vanadium metal (V) [Pm-3n] by PET-OMAD-S (machine-learned potential) -> energy relative to the bcc structure 27.97 meV/atom
CsRbHOCl [P1], +1.5% biaxial strain in the (001) plane by HSE06 -> calculated band gap 4.62 eV